Relaxed structures from a DFT study of an O vacancy holding one H in amorphous In-Si-Zn oxide (In:Si:Zn = 3:1:2)

They can include metastable forms and reference structures, such as a clean host or a free molecule. Learned potentials proposed many of the starting structures, and made any amorphous part.

A periodic cell (HIn30O84Si10Zn20, charge -1), relaxed in HSE06:
145
Lattice="12.1842 0 0 0 12.1842 0 0 0 12.1842" pbc="T T T"
Si 9.464 2.525 0.138
O 8.849 10.311 0.085
O 4.295 10.466 0.115
In 10.908 10.742 0.376
O 1.341 7.418 0.547
In 7.934 5.707 0.649
In 2.047 3.786 0.742
Si 2.798 10.91 0.653
O 2.964 0.349 0.768
O 3.906 2.906 0.797
O 5.865 6.622 0.819
O 9.079 7.676 0.82
Zn 4.874 4.683 1.044
In 11.346 7.569 0.991
O 0.14 0.194 1.071
O 0.259 4.644 1.145
O 3.68 8.022 1.283
In 5.869 11.287 1.291
O 3.056 5.509 1.498
O 8.935 2.102 1.612
Si 2.433 7.006 1.682
O 6.128 9.081 1.733
O 6.115 1.561 1.779
Si 5.216 7.75 1.814
In 8.258 9.334 1.849
O 11.506 9.438 1.902
Zn 12.036 1.867 2.049
H 10.1 11.699 1.952
O 2.258 10.45 2.141
O 8.461 5.265 2.545
Zn 8.951 0.386 2.638
In 3.375 1.257 2.64
O 1.73 2.625 2.57
O 5.908 4.152 2.674
O 7.488 11.248 2.686
O 11.138 6.644 2.927
Si 5.976 2.568 3.042
Zn 9.114 3.51 3.02
Zn 11.872 4.835 2.968
In 0.325 11.007 2.983
O 4.698 11.643 3.017
O 11.044 3.03 3.181
O 1.853 7.267 3.168
O 4.972 7.181 3.327
O 8.701 8.531 3.637
Zn 3.274 10.604 3.842
O 4.689 2.218 3.908
O 7.355 2.468 3.956
Zn 2.224 3.87 4.04
In 9.136 6.496 4.06
Zn 6.215 11.438 4.245
O 2.31 0.229 4.27
In 5.727 5.412 4.28
In 12.073 7.769 4.401
O 9.326 0.961 4.576
O 3.573 5.143 4.721
O 0.543 4.606 4.787
In 3.249 7.249 4.834
O 9.339 4.42 4.875
Zn 11.598 2.996 5.059
O 7.188 6.687 5.066
O 0.233 9.72 5.061
Si 7.959 1.555 5.186
O 3.243 9.317 5.191
In 10.933 11.485 5.265
In 7.85 8.996 5.417
O 6.889 0.47 5.646
Si 1.85 1.095 5.587
O 0.212 1.333 5.58
O 2.544 2.571 5.561
O 10.377 7.304 5.567
O 6.096 10.087 5.634
O 1.374 7.294 5.89
O 9.197 10.485 5.968
O 5.773 4.543 6.237
Si 9.097 4.009 6.386
O 8.204 2.598 6.455
In 3.884 3.837 6.542
Zn 1.035 5.49 6.481
O 4.49 7.356 6.847
In 1.211 9.17 6.838
O 10.554 3.427 6.92
In 4.536 9.456 6.883
O 2.068 0.332 6.982
In 6.59 6.338 7.078
O 8.528 5.173 7.319
O 7.84 8.097 7.321
Zn 10.019 7.782 7.361
O 11.118 11.752 7.425
Zn 6.442 11.851 7.426
O 2.606 5.113 7.645
Zn 9.211 11.367 7.647
Zn 0.241 0.956 7.793
O 11.852 5.455 7.86
O 5.648 1.358 7.959
O 2.771 9.842 7.956
O 11.76 8.797 8.115
Si 11.402 3.953 8.263
Zn 7.484 2.132 8.415
O 3.552 2.72 8.391
O 0.39 2.844 8.406
O 5.705 10.355 8.45
O 8.025 0.307 8.655
Zn 7.386 9.286 8.727
Zn 2.469 11.57 8.694
In 3.618 6.697 8.815
O 5.78 6.239 9.013
Si 4.52 1.599 9.051
O 9.836 7.116 9.166
O 7.353 3.735 9.335
O 9.147 10.144 9.298
In 2.101 3.877 9.436
In 11.359 10.475 9.364
O 10.396 3.973 9.528
In 8.762 5.273 9.464
O 1.764 7.559 9.461
O 0.735 12.019 9.483
In 11.98 6.913 9.58
O 3.743 0.362 9.736
In 5.615 4.442 10.156
O 0.696 5.035 10.324
O 3.664 5.054 10.304
O 5.121 2.307 10.422
O 4.279 8.232 10.362
Zn 5.239 10.093 10.494
O 6.997 9.052 10.608
In 8.438 11.739 10.69
Zn 6.037 7.37 10.798
O 10.641 11.965 10.841
O 7.811 6.424 10.895
In 9.156 8.33 10.931
O 11.214 9.169 11.085
In 0.248 0.915 11.216
O 1.719 2.457 11.165
In 2.39 8.456 11.193
O 8.535 1.704 11.279
Zn 3.47 1.563 11.531
O 10.943 6.538 11.451
In 11.361 4.51 11.567
O 6.516 12.071 11.632
O 1.798 10.359 11.696
In 6.565 2.019 11.994
O 11.086 2.365 12.109
O 6.422 4.133 12.086
O 9.306 4.139 12.136

A periodic cell (HIn30O84Si10Zn20, charge +1), relaxed in r2SCAN:
145
Lattice="12.1842 0 0 0 12.1842 0 0 0 12.1842" pbc="T T T"
Si 9.432 2.47 0.107
O 9.285 4.096 0.089
O 3.712 10.381 0.243
In 11.222 10.806 0.156
O 9.017 11.065 0.513
In 2.255 3.659 0.592
O 1.348 7.412 0.625
O 4.097 2.402 0.689
In 7.955 5.711 0.689
O 9.066 7.798 0.784
O 2.377 0.362 0.894
O 5.912 6.513 0.91
Si 2.292 10.93 0.858
In 11.337 7.676 1.001
Zn 4.978 4.714 1.117
O 0.32 4.189 1.191
In 5.604 10.92 1.216
O 3.714 7.903 1.316
O 3.116 5.383 1.41
O 11.755 0.353 1.601
O 9.348 1.91 1.642
O 6.188 8.967 1.621
Si 2.46 6.879 1.69
Zn 8.284 0.35 1.797
H 10.827 0.622 1.759
O 6.576 1.543 1.778
Si 5.263 7.665 1.852
In 8.447 9.457 1.888
O 11.146 9.584 1.863
Zn 0.12 2.229 2.066
O 1.856 10.378 2.33
In 3.455 1.213 2.622
O 2.006 2.736 2.575
O 8.343 5.231 2.632
O 7.316 11.172 2.679
O 5.741 3.954 2.792
O 11.166 6.616 2.86
O 4.509 11.484 2.871
Zn 9.211 3.505 3.023
Zn 11.957 4.861 2.979
Si 6.199 2.424 3.095
O 1.931 7.023 3.211
O 11.102 3.132 3.255
In 12.181 10.843 3.255
O 5.036 7.155 3.379
O 8.744 8.568 3.682
O 5.078 1.655 3.928
Zn 3.075 10.592 3.887
O 7.606 2.5 3.962
Zn 2.283 3.951 4.083
In 9.157 6.516 4.094
O 2.276 0.254 4.2
Zn 6.04 11.729 4.191
In 5.861 5.369 4.304
In 0.032 7.506 4.46
O 0.59 4.627 4.84
O 3.693 5.115 4.775
O 9.382 4.463 4.928
In 3.357 7.21 4.899
O 0.317 9.515 4.919
O 9.67 1.335 5.093
Zn 11.483 2.979 5.132
O 7.214 6.757 5.085
O 3.202 9.3 5.22
Si 8.135 1.694 5.321
In 10.624 11.621 5.277
In 7.722 9.083 5.374
O 2.807 2.549 5.464
O 7.101 0.52 5.607
Si 1.996 1.135 5.55
O 10.489 7.171 5.589
O 6.006 10.283 5.561
O 0.387 1.489 5.673
O 1.504 7.215 5.986
O 9.022 10.546 6.07
O 5.877 4.573 6.303
Si 9.103 4.113 6.45
Zn 1.123 5.422 6.548
O 8.092 2.794 6.567
In 3.986 3.849 6.602
In 1.293 9.183 6.737
O 2.246 0.259 6.88
O 4.565 7.407 6.862
In 4.567 9.518 6.862
O 10.539 3.47 7.015
In 6.617 6.413 7.114
O 8.598 5.343 7.339
Zn 10.053 7.747 7.322
O 7.897 8.152 7.303
Zn 6.469 11.889 7.277
O 11.061 11.749 7.399
Zn 0.311 0.845 7.578
O 2.724 5.167 7.724
Zn 9.135 11.5 7.71
O 5.553 1.35 7.815
O 12.057 5.322 8.014
O 2.824 9.767 7.993
O 11.865 8.737 8.067
Zn 7.358 2.191 8.435
O 3.408 2.651 8.352
Si 11.394 3.891 8.367
O 5.824 10.404 8.385
Zn 2.571 11.537 8.604
O 0.241 2.64 8.661
Zn 7.504 9.359 8.697
O 7.952 0.395 8.751
In 3.663 6.838 8.881
Si 4.487 1.611 8.979
O 5.797 6.376 9.072
O 9.954 7.094 9.146
In 11.395 10.445 9.221
O 7.378 3.822 9.316
O 9.202 10.226 9.295
O 0.824 11.963 9.307
In 2.193 3.981 9.478
In 8.796 5.311 9.459
O 10.407 4.017 9.634
In 12.108 6.921 9.664
O 1.881 7.642 9.715
O 3.801 0.328 9.752
O 5.19 2.397 10.219
In 5.681 4.545 10.198
Zn 5.408 10.335 10.343
O 3.723 5.128 10.415
O 4.447 8.509 10.42
In 0.052 1.325 10.485
O 0.805 5.042 10.517
Zn 6.136 7.536 10.747
O 7.226 9.164 10.65
In 8.445 11.752 10.71
O 10.733 12.018 10.681
In 9.214 8.213 10.849
O 7.817 6.427 10.92
O 11.133 9.138 11.019
O 1.802 2.422 11.07
O 8.303 1.643 11.447
In 2.576 8.637 11.4
Zn 3.251 1.133 11.496
O 10.944 6.524 11.518
O 6.209 11.82 11.577
In 11.365 4.508 11.657
O 11.002 2.341 11.811
O 1.23 10.367 11.941
In 6.197 1.969 11.98
O 6.391 4.098 12.136

A periodic cell (HIn30O84Si10Zn20, charge +1), relaxed in HSE06:
145
Lattice="12.1842 0 0 0 12.1842 0 0 0 12.1842" pbc="T T T"
Si 9.438 2.464 0.091
O 9.282 4.085 0.073
In 11.219 10.792 0.139
O 3.67 10.328 0.279
O 9.012 11.043 0.484
In 2.238 3.609 0.647
O 1.365 7.416 0.632
O 4.091 2.408 0.718
In 7.953 5.69 0.694
O 9.074 7.802 0.78
O 2.402 0.349 0.894
Si 2.265 10.923 0.872
O 5.946 6.453 1.026
In 11.341 7.663 1.022
Zn 4.976 4.684 1.144
O 0.306 4.155 1.182
In 5.573 10.883 1.21
O 3.738 7.849 1.316
O 3.098 5.352 1.398
O 11.737 0.338 1.59
O 9.377 1.89 1.619
O 6.18 8.941 1.605
Zn 8.274 0.338 1.741
H 10.813 0.629 1.71
Si 2.467 6.854 1.688
O 6.604 1.576 1.766
O 11.142 9.572 1.837
Si 5.273 7.639 1.888
In 8.421 9.443 1.872
Zn 0.112 2.186 2.119
O 1.817 10.407 2.349
In 3.461 1.197 2.629
O 1.999 2.709 2.605
O 8.441 5.224 2.602
O 7.303 11.161 2.637
O 5.768 3.963 2.825
O 11.189 6.617 2.862
O 4.503 11.473 2.859
Zn 9.222 3.478 3.029
Zn 11.947 4.848 2.964
Si 6.213 2.425 3.092
O 1.942 7.002 3.204
O 11.108 3.121 3.28
In 12.129 10.798 3.256
O 5.027 7.183 3.426
O 8.707 8.553 3.667
O 5.087 1.647 3.899
Zn 3.056 10.599 3.89
O 7.615 2.486 3.963
Zn 2.284 3.951 4.104
In 9.143 6.509 4.095
O 2.323 0.274 4.235
Zn 6.05 11.706 4.175
In 5.819 5.371 4.333
In 0.033 7.478 4.468
O 0.594 4.651 4.838
O 3.684 5.137 4.793
O 9.386 4.461 4.942
In 3.345 7.225 4.893
O 0.337 9.477 4.899
O 9.647 1.319 5.122
O 7.212 6.714 5.075
Zn 11.498 3.025 5.158
O 3.208 9.297 5.214
Si 8.119 1.689 5.33
In 10.612 11.632 5.264
In 7.742 9.102 5.368
O 2.833 2.574 5.482
O 6.007 10.249 5.529
O 7.071 0.53 5.614
Si 2.014 1.166 5.562
O 10.478 7.176 5.57
O 0.411 1.527 5.659
O 1.505 7.217 5.982
O 9.004 10.585 6.06
O 5.848 4.588 6.327
Si 9.096 4.112 6.457
O 8.079 2.799 6.566
In 3.97 3.88 6.632
Zn 1.119 5.433 6.563
In 1.29 9.175 6.724
In 4.573 9.517 6.843
O 2.246 0.32 6.908
O 4.56 7.418 6.879
O 10.526 3.472 7.032
In 6.617 6.423 7.101
O 8.584 5.334 7.349
Zn 10.065 7.722 7.323
O 7.906 8.148 7.268
Zn 6.46 11.921 7.3
O 11.088 11.75 7.369
Zn 0.315 0.866 7.563
O 2.711 5.181 7.742
Zn 9.168 11.561 7.696
O 5.541 1.373 7.843
O 2.821 9.793 7.946
O 12.029 5.335 8.001
O 11.88 8.74 8.066
Zn 7.347 2.211 8.431
O 3.41 2.689 8.381
Si 11.385 3.906 8.38
O 5.841 10.398 8.356
Zn 2.555 11.546 8.599
O 7.951 0.414 8.748
O 0.219 2.648 8.67
Zn 7.553 9.385 8.652
In 3.67 6.848 8.882
Si 4.471 1.63 8.997
O 5.809 6.368 9.055
O 9.954 7.09 9.158
In 11.396 10.449 9.205
O 7.368 3.828 9.337
O 9.22 10.275 9.254
O 0.807 11.966 9.309
In 2.202 4.007 9.508
In 8.783 5.312 9.46
O 10.392 4.04 9.636
O 3.78 0.347 9.75
In 12.115 6.931 9.67
O 1.894 7.645 9.739
O 5.167 2.401 10.249
In 5.678 4.549 10.204
Zn 5.452 10.328 10.318
O 3.738 5.161 10.385
O 4.461 8.519 10.415
In 0.054 1.331 10.474
O 0.765 5.042 10.473
O 7.277 9.153 10.601
Zn 6.168 7.554 10.665
In 8.488 11.762 10.688
O 10.741 12.021 10.684
O 7.818 6.415 10.935
In 9.23 8.192 10.864
O 11.117 9.153 10.983
O 1.796 2.438 11.085
In 2.597 8.631 11.417
Zn 3.25 1.146 11.501
O 8.297 1.628 11.454
O 10.974 6.534 11.534
O 6.182 11.798 11.594
In 11.362 4.509 11.654
O 10.992 2.348 11.764
In 6.202 1.971 11.981
O 1.211 10.366 11.954
O 6.377 4.093 12.13

A periodic cell (HIn30O84Si10Zn20, charge +1), relaxed in r2SCAN:
145
Lattice="12.1842 0 0 0 12.1842 0 0 0 12.1842" pbc="T T T"
O 4.032 10.381 0.132
In 11.05 10.801 0.285
In 7.928 5.703 0.635
O 1.348 7.387 0.569
O 8.932 11.041 0.579
In 2.183 3.696 0.669
O 9.074 7.834 0.74
Si 2.584 10.923 0.712
O 2.784 0.354 0.78
O 4.088 2.701 0.815
In 11.343 7.692 0.918
O 5.9 6.489 0.987
O 12.152 0.332 1.105
O 0.232 4.201 1.108
Zn 4.947 4.626 1.14
O 3.712 7.935 1.289
In 5.731 11.053 1.261
O 9.244 2.023 1.545
O 3.064 5.42 1.509
Si 2.447 6.94 1.689
O 6.173 9.006 1.667
O 6.471 1.487 1.806
Zn 8.394 0.379 1.893
Si 5.245 7.691 1.859
In 8.35 9.399 1.896
O 11.329 9.562 1.925
Zn 12.067 2.093 1.967
O 2.108 10.441 2.211
O 8.533 5.251 2.514
In 3.462 1.281 2.628
O 1.867 2.67 2.583
O 7.401 11.192 2.747
O 5.993 4.025 2.758
Zn 11.905 4.887 2.848
O 11.179 6.667 2.814
Zn 9.172 3.479 2.978
O 4.632 11.586 2.953
Si 6.197 2.446 3.112
In 0.227 11.052 3.051
O 11.079 3.121 3.228
O 1.896 7.201 3.188
O 4.999 7.227 3.407
O 8.753 8.56 3.684
O 7.63 2.332 3.947
Zn 3.219 10.594 3.85
O 4.95 1.937 3.957
Zn 2.239 3.962 4.006
In 9.18 6.499 4.046
O 2.329 0.242 4.255
In 5.778 5.402 4.28
Zn 6.126 11.557 4.255
In 12.153 7.661 4.384
H 12.017 1.038 4.68
O 0.589 4.771 4.739
O 3.634 5.141 4.723
O 9.338 4.422 4.883
In 3.302 7.264 4.878
O 9.618 0.958 5.013
O 0.162 9.707 4.962
Zn 11.471 3.342 5.102
O 7.223 6.71 5.061
O 3.149 9.361 5.235
Si 8.151 1.496 5.293
O 0.3 1.59 5.336
In 10.675 11.243 5.271
In 7.686 8.929 5.395
Si 1.947 1.165 5.536
O 2.653 2.612 5.506
O 10.46 7.217 5.556
O 5.999 10.122 5.577
O 7.035 0.408 5.658
O 1.424 7.33 5.923
O 5.844 4.54 6.243
O 9.14 10.232 6.187
Si 9.049 4.038 6.402
O 8.152 2.644 6.511
Zn 1.106 5.527 6.493
In 3.945 3.865 6.557
In 1.228 9.256 6.75
O 4.5 7.384 6.837
O 1.933 0.399 6.939
O 10.539 3.465 6.909
In 4.519 9.495 6.91
In 6.579 6.346 7.101
O 8.517 5.228 7.319
Zn 10.006 7.852 7.287
O 7.784 8.088 7.362
O 11.121 11.735 7.377
Zn 6.474 11.863 7.398
O 2.656 5.143 7.66
Zn 9.203 11.403 7.71
Zn 0.176 0.949 7.844
O 11.92 5.452 7.845
O 5.649 1.37 7.898
O 2.755 9.886 7.966
O 11.793 8.801 8.075
Si 11.414 3.966 8.24
O 3.489 2.662 8.327
Zn 7.468 2.15 8.444
O 0.385 2.827 8.37
O 5.742 10.396 8.447
Zn 2.468 11.617 8.639
O 8.012 0.322 8.701
Zn 7.409 9.335 8.732
In 3.604 6.748 8.848
Si 4.515 1.598 8.991
O 5.746 6.292 9.037
O 9.879 7.102 9.09
O 7.325 3.767 9.331
O 9.171 10.133 9.34
In 11.39 10.456 9.323
In 2.122 3.88 9.416
In 8.758 5.276 9.448
O 10.402 4.007 9.491
In 12.036 6.91 9.542
O 0.767 12.029 9.465
O 1.804 7.629 9.552
O 3.799 0.313 9.701
In 5.61 4.5 10.195
O 0.736 5.054 10.329
O 4.356 8.378 10.342
O 5.069 2.342 10.354
O 3.643 5.066 10.359
Zn 5.271 10.313 10.461
Zn 6.091 7.518 10.667
O 7.115 9.192 10.686
In 8.404 11.712 10.718
O 10.65 11.95 10.74
In 9.192 8.221 10.807
O 7.778 6.456 10.876
O 1.803 2.433 11.119
O 11.145 9.153 11.121
In 0.241 0.959 11.165
O 8.343 1.653 11.319
In 2.489 8.542 11.275
O 10.924 6.529 11.438
Zn 3.453 1.386 11.471
In 11.359 4.502 11.517
O 6.309 11.923 11.589
O 10.989 2.371 11.724
O 1.515 10.355 11.809
In 6.346 1.994 11.988
O 6.413 4.116 12.107
O 9.25 4.131 12.068
Si 9.429 2.511 12.178

A periodic cell (HIn30O84Si10Zn20, charge +1), relaxed in HSE06:
145
Lattice="12.1842 0 0 0 12.1842 0 0 0 12.1842" pbc="T T T"
O 4.034 10.377 0.155
In 11.032 10.801 0.276
In 7.913 5.671 0.637
O 1.353 7.389 0.575
O 8.93 11.03 0.567
In 2.17 3.666 0.709
O 9.09 7.85 0.738
Si 2.586 10.918 0.723
O 2.786 0.347 0.788
O 4.072 2.7 0.829
In 11.343 7.694 0.933
O 5.903 6.478 0.984
O 12.137 0.327 1.081
O 0.225 4.189 1.109
Zn 4.941 4.612 1.145
O 3.716 7.915 1.287
In 5.724 11.035 1.26
O 9.274 2.012 1.535
O 3.051 5.408 1.492
Si 2.449 6.928 1.687
O 6.169 8.989 1.66
O 6.496 1.518 1.789
Zn 8.387 0.374 1.856
Si 5.246 7.674 1.857
In 8.334 9.391 1.886
O 11.337 9.567 1.904
Zn 12.049 2.078 1.977
O 2.095 10.456 2.222
O 8.57 5.257 2.497
In 3.463 1.27 2.631
O 1.865 2.651 2.603
O 7.393 11.184 2.718
O 6.006 4.044 2.768
O 11.192 6.675 2.82
Zn 11.901 4.882 2.857
O 4.641 11.588 2.945
Zn 9.174 3.474 2.981
Si 6.204 2.46 3.096
In 0.209 11.025 3.05
O 11.076 3.119 3.238
O 1.899 7.186 3.183
O 4.995 7.209 3.399
O 8.718 8.548 3.67
O 4.952 1.95 3.921
O 7.63 2.339 3.941
Zn 3.222 10.602 3.851
Zn 2.239 3.949 4.032
In 9.16 6.501 4.044
Zn 6.143 11.546 4.249
O 2.378 0.252 4.292
In 5.763 5.402 4.297
In 12.14 7.661 4.391
H 12.097 1.032 4.647
O 0.588 4.754 4.749
O 3.63 5.154 4.736
O 9.331 4.437 4.891
In 3.294 7.264 4.865
O 9.608 0.975 5.027
O 0.158 9.692 4.97
Zn 11.468 3.323 5.112
O 7.21 6.704 5.061
O 3.174 9.34 5.216
Si 8.142 1.51 5.291
O 0.335 1.587 5.323
In 10.681 11.277 5.272
In 7.705 8.943 5.397
O 2.685 2.622 5.527
O 10.442 7.228 5.54
Si 1.978 1.178 5.555
O 6.01 10.114 5.576
O 7.02 0.43 5.653
O 1.417 7.33 5.908
O 9.115 10.3 6.146
O 5.822 4.564 6.259
Si 9.048 4.05 6.405
O 8.146 2.66 6.505
Zn 1.095 5.533 6.498
In 3.935 3.898 6.581
In 1.214 9.238 6.75
O 10.534 3.482 6.918
O 4.495 7.388 6.857
In 4.52 9.487 6.893
O 1.946 0.439 6.966
In 6.575 6.361 7.098
O 8.508 5.231 7.327
Zn 10.011 7.793 7.3
O 7.803 8.087 7.342
O 11.132 11.741 7.369
Zn 6.461 11.873 7.401
O 2.643 5.155 7.671
Zn 9.217 11.433 7.701
O 11.898 5.473 7.84
Zn 0.185 0.958 7.852
O 5.627 1.37 7.908
O 2.746 9.9 7.918
O 11.803 8.801 8.09
Si 11.41 3.987 8.252
Zn 7.449 2.159 8.42
O 3.503 2.698 8.351
O 0.375 2.847 8.371
O 5.744 10.379 8.43
Zn 2.454 11.61 8.645
O 8.001 0.33 8.695
Zn 7.43 9.342 8.712
In 3.611 6.748 8.855
Si 4.502 1.607 9.002
O 5.757 6.286 9.039
O 9.88 7.093 9.116
O 7.316 3.765 9.338
O 9.169 10.16 9.326
In 11.376 10.456 9.323
In 2.118 3.889 9.427
In 8.746 5.268 9.449
O 10.389 4.022 9.493
O 0.749 12.024 9.476
In 12.043 6.91 9.554
O 1.813 7.615 9.576
O 3.77 0.334 9.7
In 5.604 4.489 10.186
O 0.699 5.037 10.291
O 3.652 5.07 10.331
O 5.07 2.33 10.368
O 4.356 8.37 10.357
Zn 5.304 10.273 10.454
Zn 6.101 7.497 10.665
O 7.138 9.154 10.66
In 8.415 11.722 10.705
O 10.643 11.951 10.739
In 9.197 8.209 10.819
O 7.798 6.436 10.894
O 1.789 2.441 11.136
O 11.125 9.17 11.108
In 0.228 0.961 11.165
O 8.347 1.65 11.327
In 2.497 8.531 11.289
Zn 3.438 1.391 11.478
In 11.358 4.509 11.525
O 10.962 6.539 11.456
O 6.327 11.903 11.597
O 10.987 2.38 11.694
O 1.539 10.335 11.814
In 6.36 1.989 11.975
O 6.399 4.106 12.096
O 9.255 4.124 12.074
Si 9.44 2.51 12.173

A periodic cell (HIn30O84Si10Zn20, charge +1), relaxed in r2SCAN:
145
Lattice="12.1842 0 0 0 12.1842 0 0 0 12.1842" pbc="T T T"
O 9.324 4.067 0.148
Si 9.532 2.44 0.191
O 4.038 10.659 0.18
O 9.198 10.921 0.501
O 1.341 7.383 0.58
In 7.878 5.635 0.673
O 5.904 6.657 0.738
O 9.101 7.739 0.718
In 1.97 3.565 0.791
Si 2.547 10.972 0.772
O 2.383 0.406 0.87
O 3.86 2.634 0.855
O 0.32 4.74 0.912
Zn 4.826 4.553 1.018
In 11.352 7.408 0.993
O 3.68 7.936 1.217
O 3.083 5.347 1.316
In 5.857 11.254 1.296
Si 2.478 6.838 1.62
O 6.143 9.119 1.614
O 11.352 9.396 1.618
O 9.216 1.909 1.684
Si 5.248 7.764 1.749
O 6.232 1.53 1.766
In 8.368 9.382 1.782
Zn 9.256 0.067 2.272
O 2.175 10.38 2.256
In 3.401 1.334 2.619
O 5.836 4.084 2.65
Zn 11.686 4.587 2.587
O 8.311 5.171 2.608
O 1.644 2.687 2.721
O 7.588 11.257 2.693
O 11.021 6.371 2.787
O 4.704 11.681 2.978
O 11.214 12.01 2.989
Zn 12.166 1.526 3.135
Si 6.037 2.515 3.054
Zn 9.096 3.411 3.079
O 1.989 6.92 3.15
In 0.27 10.261 3.155
O 5.032 7.201 3.266
O 11.034 3.057 3.368
O 8.728 8.527 3.578
H 0.251 8.59 3.797
Zn 3.293 10.739 3.884
O 4.794 2.104 3.963
O 7.418 2.496 3.976
In 9.095 6.473 4.025
Zn 2.183 4.064 4.07
O 2.341 0.34 4.205
In 5.808 5.4 4.23
Zn 6.275 11.556 4.212
In 0.019 6.95 4.461
O 3.653 5.165 4.736
O 9.412 1.104 4.756
In 3.347 7.285 4.81
O 9.379 4.419 4.932
O 0.564 4.875 4.899
O 7.179 6.76 5.041
O 3.13 9.38 5.149
O 0.268 10.635 5.217
O 0.21 1.494 5.331
Si 7.994 1.625 5.264
Zn 11.515 3.367 5.258
In 7.787 9.031 5.325
In 10.728 11.778 5.322
Si 1.861 1.212 5.497
O 2.52 2.705 5.545
O 10.403 7.204 5.495
O 6.019 10.125 5.507
O 6.922 0.51 5.681
O 1.501 7.353 5.949
O 9.139 10.511 5.957
O 5.847 4.572 6.231
O 8.186 2.674 6.542
In 3.968 3.841 6.531
Si 9.135 4.057 6.466
In 1.216 9.352 6.549
Zn 1.198 5.585 6.702
O 4.527 7.434 6.814
In 4.53 9.54 6.843
O 2.029 0.453 6.9
O 10.596 3.535 7.057
In 6.567 6.414 7.061
Zn 9.966 7.757 7.222
O 8.493 5.269 7.296
O 7.83 8.175 7.279
Zn 6.413 11.916 7.439
O 10.892 12.005 7.46
Zn 0.213 0.992 7.581
Zn 9.011 11.409 7.619
O 2.756 5.173 7.729
O 11.795 5.579 7.771
O 11.785 8.838 7.872
O 2.745 9.863 7.88
O 5.604 1.403 7.958
Zn 7.465 2.167 8.434
O 3.501 2.722 8.383
O 5.737 10.397 8.436
Si 11.518 4.109 8.507
O 0.246 2.682 8.583
Zn 2.518 11.608 8.561
O 7.967 0.358 8.745
Zn 7.407 9.32 8.734
In 3.674 6.868 8.835
O 9.802 7.142 9.042
Si 4.492 1.635 9.073
O 5.792 6.366 9.052
In 11.339 10.54 9.063
O 7.29 3.759 9.348
O 9.151 10.22 9.291
O 0.775 11.991 9.278
In 8.686 5.312 9.384
In 11.961 7.147 9.441
In 2.25 3.978 9.512
O 10.259 3.994 9.562
O 1.808 7.526 9.628
O 3.731 0.356 9.751
O 0.397 4.783 9.87
In 5.608 4.536 10.183
O 5.049 2.36 10.444
O 3.677 5.205 10.411
O 4.355 8.465 10.403
In 0.06 1.371 10.458
Zn 5.328 10.324 10.489
O 7.155 9.118 10.674
O 11.239 9.088 10.699
In 8.514 11.74 10.748
O 10.797 12.006 10.746
In 9.197 8.185 10.805
O 7.811 6.38 10.91
Zn 6.07 7.488 10.882
O 1.765 2.508 11.08
O 10.969 6.566 11.332
In 2.471 8.521 11.315
O 8.503 1.667 11.365
Zn 3.318 1.329 11.54
In 11.252 4.527 11.473
O 6.429 11.915 11.545
In 6.497 1.975 11.943
O 11.117 2.338 11.932
O 1.469 10.33 11.896
O 6.376 4.101 12.112
In 11.32 10.577 12.16
